DFT results

r2SCAN+rVV10 run on MeOH adsorbed on Si(111), with one Cl on each top Si atom, molecular adsorption, coverage 0.87 nm⁻² finished: shortest nonbonded distance from adsorbate H to surface Cl = 2.69 Å, largest change in O-H bond length on adsorption = 0.002 Å, largest change in C-H bond length on adsorption = 0.001 Å, largest change in C-O bond length on adsorption = -0.001 Å
r2SCAN+rVV10 run on EtSH adsorbed on Ge(100)-(2×1), with one Cl on each dimer atom, molecular adsorption, coverage 0.78 nm⁻² finished: shortest nonbonded distance from adsorbate H to surface Cl = 2.86 Å